crystal & space group & case & method & result \\
\hline
Ca6Mg2N & Fm-3m & - & r2SCAN & lattice constant a 10.33 angstrom; mass density 1.829 g/cm³; ⟨d$_{NN}$⟩ 2.703 angstrom; separation of the closest pair of atoms 2.432 angstrom \\
La$_{2}$CoAl$_{8}$ & Cmmm & Ga at the Al position (site 3 of 3), site fraction 1/24 & PBEsol & lattice constant a 6.080 angstrom; length of lattice vector b 6.092 angstrom; c 11.45 angstrom; average bond length at the dopant site (3 nearest neighbors) 2.527 angstrom; per-atom volume change ΔV/V$_{0}$ -0.051 % \\
Mn$_{3}$Fe$_{6}$PdNi$_{2}$ & P4mm & - & r2SCAN & lattice constant a 3.664 angstrom; c 11.33 angstrom \\
Ti3ZnN & Cmcm & P substituting for N, 1 in 6 & r2SCAN & lattice constant a 3.136 angstrom; length of lattice vector b 10.59 angstrom; c 8.437 angstrom; average bond length at the dopant site (6 nearest neighbors) 2.310 angstrom; per-atom volume change ΔV/V$_{0}$ 3.764 % \\
HfTa2Nb5N8 & P1 & - & r2SCAN & lattice constant a 2.982 angstrom; length of lattice vector b 5.170 angstrom; c 11.55 angstrom \\
CrIr$_{3}$ & P6$_{3}$/mmc & - & r2SCAN & lattice constant a 5.411 angstrom; c 4.314 angstrom; mass density 19.08 g/cm³; ⟨d$_{NN}$⟩ 2.656 angstrom; separation of the closest pair of atoms 2.656 angstrom \\
LaPd4Ge2 & P42/mnm & - & r2SCAN & lattice constant a 7.958 angstrom; c 3.922 angstrom \\
Y$_{4}$Ga$_{3}$Al & Pmm2 & - & r2SCAN & lattice constant a 4.079 angstrom; length of lattice vector b 4.361 angstrom; c 10.91 angstrom \\
MnRhPt$_{6}$ & I4/mmm & - & PBEsol & lattice constant a 5.491 angstrom; c 7.753 angstrom \\
alpha-PbO2-type SnO2 & Pbcn & Ti substituting for Sn, 1 in 8 & r2SCAN & lattice constant a 4.712 angstrom; length of lattice vector b 5.719 angstrom; c 5.192 angstrom; average bond length at the dopant site (6 nearest neighbors) 1.990 angstrom; per-atom volume change ΔV/V$_{0}$ -1.718 % \\
Sc5CCl8 & C2/m & I substituting for Cl (site 2 of 4), 1 in 16 & r2SCAN & lattice constant a 18.42 angstrom; length of lattice vector b 3.557 angstrom; c 12.22 angstrom; average bond length at the dopant site (3 nearest neighbors) 2.856 angstrom; per-atom volume change ΔV/V$_{0}$ 3.090 % \\
Li3PS4 & Pmn21 & I substituting for S (site 2 of 3), 1 in 16 & HSE06 & lattice constant a 7.756 angstrom; length of lattice vector b 6.536 angstrom; c 6.440 angstrom; mean separation between the doped site and its nearest neighbour (NN) 2.601 angstrom; per-atom volume change ΔV/V$_{0}$ 3.721 % \\